Simulation summary

* MgZnPb₂Br₈ in C2/m, No. 12, -4.5% [010] uniaxial strain: r2SCAN+D3(BJ) maximum first-shell bond length around magnesium 2.716 Å, mean transverse strain ε_trans 0.982 %